Simulation summary

The neutral tin vacancy (VSn) in Sn$_{2}$RhHf$_{6}$ (space group No. 189) (27-atom cell, from the pure elements) was studied in DFT (PBEsol), where its defect formation energy equals 3.56 eV.